DFT results

According to DFT-r2SCAN, CaIrSn2 (Cmcm) has an intensity reflection coefficient at 450 nm of 45 %, an intensity reflection coefficient at 550 nm of 47 %, an intensity reflection coefficient at 633 nm of 45 % and an intensity reflection coefficient at 650 nm of 45 %.

According to DFT-r2SCAN, SrZrIr2Al (I-4m2) has an intensity reflection coefficient at 450 nm of 50 %, an intensity reflection coefficient at 550 nm of 45 %, an intensity reflection coefficient at 633 nm of 48 % and an intensity reflection coefficient at 650 nm of 47 %.

At the DFT-r2SCAN level, VIr2Al8 (Immm) shows an intensity reflection coefficient at 450 nm of 47 %, an intensity reflection coefficient at 550 nm of 45 %, an intensity reflection coefficient at 633 nm of 47 % and an intensity reflection coefficient at 650 nm of 48 %.

At the DFT-r2SCAN level, CaCu2GaAl (Imm2) shows an intensity reflection coefficient at 450 nm of 43 %, an intensity reflection coefficient at 550 nm of 67 %, an intensity reflection coefficient at 633 nm of 70 % and an intensity reflection coefficient at 650 nm of 72 %.

At the DFT-r2SCAN level, Th2Zn17 (R-3m) shows an intensity reflection coefficient at 450 nm of 68 %, an intensity reflection coefficient at 550 nm of 69 %, an intensity reflection coefficient at 633 nm of 66 % and an intensity reflection coefficient at 650 nm of 66 %.

At the DFT-r2SCAN level, AgAuIn4 (P4/mmm) shows an intensity reflection coefficient at 450 nm of 83 %, an intensity reflection coefficient at 550 nm of 82 %, an intensity reflection coefficient at 633 nm of 76 % and an intensity reflection coefficient at 650 nm of 74 %.

At the r2SCAN+rVV10 level, PrPdSb2 (P4/nmm) shows an intensity reflection coefficient at 450 nm of 45 %, an intensity reflection coefficient at 550 nm of 42 %, an intensity reflection coefficient at 633 nm of 53 % and an intensity reflection coefficient at 650 nm of 56 %.

At the DFT-r2SCAN level, Ba2MgPtAu (P4/nmm) shows an intensity reflection coefficient at 450 nm of 43 %, an intensity reflection coefficient at 550 nm of 46 %, an intensity reflection coefficient at 633 nm of 43 % and an intensity reflection coefficient at 650 nm of 44 %.